Calculated properties

Formula & Space group & System & Theory & Remark & Result \\
\hline
HF attack on cyclic SiF$_2$O(SiH$_2$O) (a molecular model of strained SiO$_2$) in aqueous solution with cleavage of the Si–O bond at SiF$_2$-O & - & with 3 extra explicit water molecules and 1 M etchant, via an associative route other than the lowest route identified & ωB97M-V/C-PCM//B3LYP-D4 & this method missed its lab check; rough, as a constrained structure stands in for a saddle & ΔG‡ at 25 °C (maximum rise in G from the reactants or any prior minimum) 37.3 kJ mol⁻¹ \\
third transition state for Si–N bond breaking in silicon nitride wet etching by aqueous OH⁻ (cluster model Si(NH$_2$)(OH)$_2$-NH$_2$) & - & 3 further explicit waters, etchant at 1 mol/L, associative path; at this point: H transfer & B3LYP-D4/C-PCM & - & Si–N distance to the leaving group 1.728 angstrom; imaginary frequency magnitude 674 cm^-1 \\
ZnO & - & Mg$_\text{Zn}$-H$_\text{i}$ associate, charge +1, atom: O with 1 H at 0.97 Å, 1 Mg at 2.00 Å and 2 Zn at 2.06 to 2.07 Å, 1.0 Å from the defect & r2SCAN ΔSCF & such values missed their lab check & O 1s core-level binding energy shift from the defect-free crystal 2.44 eV; O 1s BE shift due to initial-state effects, relative to the perfect lattice 1.56 eV; final-state relaxation contribution to the O 1s BE shift from the perfect-lattice value 0.88 eV \\
YAl$_3$N$_4$ & Cm, no. 8 & F$_\text{N}$, atomically ordered alloy, substitution at the 2a Wyckoff site, 4 neighbouring Al atoms, average site–Al distance 2.02 Å, atoms exchanged with the pure elements & r2SCAN with HSE06 band edges & not checked against measurements & energy of defect formation with the Fermi level at the gap centre -2.90 eV; stable charge state q at midgap E$_F$ 2 e \\
the Σ17 (410)[001] symmetric tilt grain boundary in diamond-cubic Ge & - & - & r2SCAN meta-GGA & - & distance of closest approach between Ge atoms 2.39 angstrom \\
amorphous HfO$_2$ surface bearing 6.7 OH groups per nm² & - & reaction [C6H5N]H* + HfCp2Me2 → [C6H5N]Hf(C5H5)2Me* + CH4 (HfCp2Me2 = bis(cyclopentadienyl)dimethylhafnium) at a full inhibitor layer of aniline (bound by aniline + OH* → C6H6N* + H2O; 4.2 per nm²), less one molecule per cell,, surface cell area 1.19 nm², p = 10 Pa & transition-state theory on rev-vdW-DF2//r2SCAN+rVV10 & not checked against measurements; one patch of a glass that a learned potential made; with estimated vibrations & Arrhenius activation energy at 250 °C, relative to the adsorbed state 1.77 eV; log10 of the forward rate constant from the adsorbed state (s⁻¹) at 250 °C -6.2; log10 of the reverse rate constant in s⁻¹ at 250 °C 1.4; log10 of the reactive sticking coefficient at 250 °C -18.6 \\
pseudomorphic Co/Au(110) & - & - & GGA-PBEsol & the same calculation in r2SCAN+rVV10 missed its lab check on wetting; includes a change of the substrate itself; a form with a torn or sheared substrate is lower & ΔE per atom for adding monolayer 1 from unstrained bulk metal (< 0 for wetting) 1.27 eV; excess surface energy of the monolayer-covered substrate over the bare substrate, bulk-metal reference 1.73 J/m^2; E$_b$ per atom at 1 ML vs. free atoms (positive = bound) 4.55 eV \\
diamond cubic Si & Fd-3m & Zn on Si's site, charge 0, spin 1, about C3v symmetry, nucleus: Si with 4 Si at 2.35 to 2.36 Å, 6.01 Å from the atom with the most spin, mean of 3 alike & PBEsol on HSE06 geometries & the ground state is unsure; sensitive to the k-mesh; the isotropic part lacks core polarization & isotropic ²⁹Si hyperfine parameter A$_{iso}$ -3.30 MHz; silicon-29 dipolar hyperfine coupling constant (A∥ − A$_{iso}$)/2 -1.43 MHz \\
pristine (100) surface of TiN & - & reaction Mo(NtBu)2(NMe2)2 → Mo(NtBu)2(NMe2)* + NMe2* (Mo(NtBu)2(NMe2)2 = bis(tert-butylimido)bis(dimethylamido)molybdenum) at a full inhibitor layer of bis(dimethylamino)dimethylsilane (bound by SiMe2(NMe2)2 → SiC4H12N* + C2H6N*; 1.1 per nm²), simulation cell cross-section 1.78 nm² & rev-vdW-DF2//r2SCAN+rVV10 & not checked against measurements & transition-state energy referenced to the reactants at infinite separation 0.88 eV; E$_a$ from the adsorbed state 1.59 eV; ΔE‡ shift of the TS level by the inhibitor (inhibited − uninhibited, best site on each) 3.06 eV \\
Ru self-diffusion along the coincidence interface of Ru(0001) with two sheets of graphene & - & matched at 13:16 surface cells, rotated by 13.9°, graphene strained by -1% and -1% & RPBE+D4 & the same calculation in r2SCAN missed its lab check; an idealized interface; its dispersion energy is unsure & self-interstitial formation energy in Ru 3.79 eV \\
Ga$_2$O$_3$ (amorphous) & - & O atom (bonded to 3 Ga; 2.38 Å from the defect) at an O vacancy holding two H (charge 0; as two H on metals; the missing O was bonded to 3 Ga; nearest metals Ga at 1.6 Å, Ga at 1.8 Å, Ga at 2.7 Å, Ga at 2.8 Å and Ga at 3.4 Å) & r2SCAN meta-GGA & such values missed their lab check; a learned potential made the glass & ¹⁷O QCC (C_Q) 5.88 MHz; EFG asymmetry parameter η 0.55 \\
CH3CCHCCH adsorbed on Al/Ir-terminated IrAl(110) & - & - & rev-vdW-DF2 & this method missed its lab check & formation energy with CH$_4$(g) and H$_2$(g) as reference states 5.03 eV \\
clean ruthenium (0001) surface & - & reaction [C2H5S]* + HfCl4 → Cl* + [C2H5S]HfCl3 at a full inhibitor layer of diethyl sulfide (bound by Et2S → C2H5S* + C2H5*; 2.5 per nm²), simulation cell cross-section 1.57 nm² & optB88-vdW//r2SCAN+rVV10 & not checked against measurements; from a constrained structure, not a true saddle; the products lie above the transition state & transition-state energy referenced to the reactants at infinite separation 0.25 eV \\
SrAu$_5$ & P6/mmm, no. 191 & - & r2SCAN + spin-orbit coupling + Boltzmann transport & the same calculation in r2SCAN missed its lab check & electrical resistivity due to phonon scattering at 373 K, current along a 37.5 uOhm cm; c-axis phonon-limited resistivity at 373 K 13.7 uOhm cm; directionally averaged electron-phonon resistivity at 373 K 23.8 uOhm cm \\
amorphous In-Ga-Zn oxide (In:Ga:Zn = 2:2:1) & - & O atom (bonded to 3 In and 1 Zn at 2.13 to 2.25 Å), defect-free, quenched sample 5 & LAK on r2SCAN geometries & such values missed their lab check; a learned potential made the glass & ¹⁷O QCC (C_Q) 2.64 MHz \\
CH$_2$C* + O* → CHC* + OH* step on the (111) surface of Pt & - & - & optB88-vdW//rev-vdW-DF2 & not checked against measurements & reaction energy with each species adsorbed separately 0.96 eV \\
TiSi$_2$ & Fddd, no. 70 & C54-type structure, setting with b < a < c, sheared along [010] on the (001) plane, remaining stresses relaxed to zero & r2SCAN meta-GGA & - & true (Cauchy) shear stress when sheared by 1.4% 1.69 GPa; true (Cauchy) shear stress when sheared by 3.5% 4.14 GPa; true (Cauchy) shear stress when sheared by 7% 7.98 GPa; true (Cauchy) shear stress when sheared by 10.5% 11.8 GPa; true (Cauchy) shear stress when sheared by 14% 15.3 GPa; true (Cauchy) shear stress when sheared by 17.5% 18.5 GPa \\
gas-phase dissociation Sr(O2CH)2⁺ (rearranged) → Sr(O2CH) + O2CH⁺ (rearranged) & - & - & ωB97M-V//ωB97X-D3(BJ) & not checked against measurements & energy change on dissociation at 0 K 3.59 eV \\
amorphous SiO$_2$ surface with 4.1 fluorine atoms per square nanometer & - & etch step (*O)2SiF2 + H2O(g) → (*O)SiF2(OH) + *OH (H2O breaking the Si-O back bond), Si center, neighbors before reaction F (1.56 Å), F (1.58 Å), O (1.60 Å) and O (1.61 Å), scission of the 1.61 Å bond, 1.45 nm² cell & HSE06-D3(BJ)//r2SCAN+rVV10 with a ωB97M-V cluster correction & r2SCAN+rVV10 missed its lab check on barriers; one patch of a glass that a learned potential made; one site of one small amorphous model; the surface is metastable, as it has a lower form & energy barrier from the adsorbed reactants to the transition state 1.23 eV; ΔE‡ measured from the separated reactants 0.93 eV; energy barrier for the reverse reaction 0.98 eV; overall E$_a$ (max. rise from any state to a later state) 1.23 eV \\
SiCl$_2$ adsorbed on Ni-terminated δ-Ni$_2$Si(100) (axes b < a < c) & - & - & rev-vdW-DF2 & this method missed its lab check on binding energies & ΔG of adsorption at 200 °C and a pressure of 10 Pa, harmonic adsorbate model -1.38 eV; ΔG of adsorption at 300 °C and a pressure of 10 Pa, harmonic adsorbate model -1.12 eV; ΔG of adsorption at 400 °C and a pressure of 10 Pa, harmonic adsorbate model -0.86 eV \\
gaseous Si(allyl)Me3⁺ & - & doublet, cation of: (allyl)trimethylsilane & ωB97X-D3(BJ) & - & E$_{ZPE}$ 4.939 eV \\
rhombohedral LaAlO$_3$ & - & H$_\text{i}$, charge +1, C1 symmetry, local vibrational mode: the highest of 3, mainly a stretch of O-H & r2SCAN meta-GGA & - & fraction of the mode's kinetic energy localized on the defect's H atom 0.94; normalized kinetic energy distribution (KED) weight in the mode for a neighboring O atom 0.98 Å away from the defect's H 0.06; angle between the c axis and the displacement of the defect H atom 44 deg \\
amorphous multicomponent oxide with In, Ga and Zn cations in a mole ratio of 1:3:2 & - & 12 non-hydroxyl O atoms (those within 4 Å of the defect) at interstitial H (charge -1; as a hydroxyl; nearest metals Zn at 2.6 Å, Ga at 2.6 Å, Ga at 2.7 Å, In at 3.3 Å and In at 3.3 Å) & r2SCAN meta-GGA & not checked against measurements; a learned potential made the glass; metals trap two of the electrons, and in HSE06 such forms are almost never as stable as charge +1; without the cell's charged background, about 0.2 eV higher per unit of positive charge & average defect-induced change in the initial-state O 1s binding energy of the same atoms -0.03 eV \\
the gas-phase ligand exchange Rh(C2H4)2(acac) + Al(CH3)3 → Rh(C2H4)2(CH3) + Al(acac)(CH3)2 & - & acac: acetylacetonate & PBE0-D3(BJ)//ωB97X-D3(BJ) & not checked against measurements; one step's saddle wasn't found in DFT; a far lower saddle may exist & enthalpy change at 298 K from the separated reactants to the singlet activated complex of step 2 of 2 -70.0 kJ mol⁻¹ \\